DFT results

Within DFT-r2SCAN, a (001) slab of K$_2$HgO$_2$ (I4/mmm, #139) (top layer K, then O, from the bulk band edges) is found to have an ionization potential of 3.2 eV.